With HSE06 on r²SCAN geometries, we obtain for an O atom (bonded to 2 In, 1 Ga and 1 Zn; to 1 In, 1 Ga and 1 Zn without the defect; 3.27 Å from the defect) at interstitial H (charge +1; as a hydroxyl; nearest metals Zn at 2.4 Å, In at 2.7 Å, Zn at 2.9 Å, Ga at 3.0 Å and Zn at 3.0 Å) in amorphous InGaZnO4 generated with a cooling rate of 3 K/ps (remark: such values missed their lab check; a learned potential made the glass; includes a lasting rearrangement of the glass) a ¹⁷O quadrupole coupling C_Q (eQV_zz/h) of 3.89 MHz.